Calculated properties

[PBEsol ΔSCF on r2SCAN+rVV10 geometries] α-cristobalite SiO₂ (101) with silanol number αOH = 4.9 nm⁻² (single silanols), O atom (in C2H6InO3; bonded to H and O; accepting 2 H bonds from O, donating an H bond to O) of the adsorbed product of the step O-InMe2* + O3 → O-InMe(CH2-OOOH)* (earlier: InMe3 binds at O-H and loses Me as CH4), surface coverage 0.61 nm⁻² (remark: not checked against measurements; the product may have lower forms): ΔEB(O 1s) relative to O-bound O in O₃ gas = -3.03 eV
[r2SCAN+rVV10] zinc blende Al0.83Sc0.17N with Lu on 4.17% of the cation sites, stress-free, one quasi-random Al38Sc8Lu2N48 cell (remark: not checked against measurements): unit-cell parameter a = 4.478 angstrom
[r2SCAN+rVV10] a-GeS₂, reaction Ge-S + HF → Ge-F + H-S of one molecule with one Ge-S bond, at a typical Ge–S–Ge linkage of 109°, breaking bond 2.23 Å, target Ge bonded to 4 S, leaving S to 2 Ge (remark: barely checked against measurements; a learned potential made the glass; probably about 0.2 eV too low, to judge by coupled cluster on molecules): energy of the activated complex relative to the free gas and the bare glass = 0.91 eV, activation energy relative to the molecule's lowest-energy state next to the bond = 0.94 eV
[r2SCAN ΔSCF on HSE06 geometries] La₂O₃ on HfO₂ (both amorphous), O atom (bonded to 3 Hf at 1.96 to 2.11 Å; 5.3 Å into the amorphous HfO2 from the interface) in a stack (remark: atoms' shifts narrowly missed their lab check; one small model of the interface; includes this model's interface dipole): oxygen 1s binding energy minus its average over the interior of the amorphous La₂O₃ layer = 1.64 eV